According to DFT (r2SCAN), a Zn atom (neighbours O at 1.89, 1.93, 1.94 and 2.19 Å; nearest metal Ga at 2.77 Å; 2.83 Å from the defect) at an O vacancy (charge +2; the missing O was bonded to 1 In, 2 Ga and 1 Zn; nearest metals Ga at 2.1 Å, Ga at 2.2 Å, In at 2.5 Å, Zn at 2.8 Å and Ga at 3.7 Å) in InGaZnO4 in a low-density amorphous state at 5.53 g/cm³ (remark: such values missed their lab check; a learned potential made the glass) has a ⁶⁷Zn quadrupolar coupling constant C_Q of 32.6 MHz and an electric field gradient asymmetry parameter of 0.48.
According to harmonic transition-state theory on rev-vdW-DF2, the reaction Cu(dmap)* → Cu(CH3N(CH3)CH2CH(CH2)O)* + H* on Al-terminated θ-CuAl2(001) (dmap: 1-dimethylamino-2-propoxide) (remark: this method missed its lab check on barriers) has a log10(kf/s⁻¹) at 200 °C of -2.2, a log10(kf/s⁻¹) at 300 °C of 0.4, a log10(kf/s⁻¹) at 400 °C of 2.3 and a log10 kb (s⁻¹ per site, unit coverages) at 300 °C of 1.3.